First-principles data

Within DFT-LDA, a (11-20)-oriented surface of Ga2NP (R3m, No. 160) (3.5 Å film) (remark: doubtful: it includes the strain energy of another functional's geometry) is found to have a surface energy σ of 0.6 J/m^2.
ScGe2SbSe5 (P3m1, No. 156) was studied in rSCAN (remark: doubtful), where its effective mass of electrons equals 0.31 mₑ.
A (100)-oriented surface of BaCdSbF (P4/nmm, No. 129) (6.8 Å film) was studied in HSE06@PBE, where its calculated band gap equals 0.9 eV.
Cu2Al3 (P-3m1) was studied in r2SCAN meta-GGA, where its density of states within about 0.2 eV of the Fermi energy equals 0.233 states/eV per atom.
Within optB86b-vdW, a (100)-cut slab of Al3P2As (about 8 Å thick ({110} on the underlying cubic axes), with Sb for the outermost As) is found to have a valence band maximum below the vacuum level of 5.6 eV.
Within DFT-LDA, a (11-20)-oriented surface of Ge5Si2C3 (R3m, No. 160) (6.9 Å film) is found to have a valence band maximum below the vacuum level of 4.7 eV.
Within DFT (PBEsol), Cd3Hg3SeS2Te3 (Cm, No. 8) is found to have a D_calc of 6.726 g/cm³, a nearest-neighbor distance averaged over all atoms of 2.615 angstrom, a cell length a of 7.620 angstrom, a length of lattice vector b of 13.21 angstrom, a lattice parameter c of 7.623 angstrom and a lattice angle β of the conventional cell of 109.4 degrees.
Ge incorporated on the Si sublattice (site 2 of 3) in Si5C (I-4m2, No. 119) (1 in 45) was studied in GFN1-xTB (tight binding), where its density of states within about 0.4 eV of the Fermi energy equals 0.133 states/eV per atom.
Within r2SCAN meta-GGA, the (10-11) surface of TiO2 (P3121) (3.9 Å film) is found to have an EA of 4.7 eV. When TiO2 (phase not stated) is measured, the electron affinity is 4.1 eV.
Within DFT (PBEsol), a (11-20)-oriented surface of bismuth antimonide (R3m, No. 160) (4.4 Å film) is found to have a nearest-neighbor distance averaged over all atoms of 2.966 angstrom, a film thickness (nucleus to nucleus) of 2.437 angstrom and a shortest interatomic distance d_min of 2.966 angstrom.
Sn2Ge3Si7 (P3m1, No. 156) was studied in DFT (PBEsol) (remark: doubtful), where its density of states within about 0.4 eV of the Fermi energy equals 0.112 states/eV per atom.
Y4HfTi2SnO14 (C2/m, No. 12) was studied in MACE-MPA-0 (machine-learned potential), where its bulk modulus B equals 190 GPa.